DFT results

PET-OMat-S (machine-learned potential) predicts that HfZrN2 in C2/m has a bulk modulus B0 of 243 GPa. PET-OMat-S (machine-learned potential) predicts that Mg6AgSb in No. 38 has a bulk modulus B0 of 36 GPa.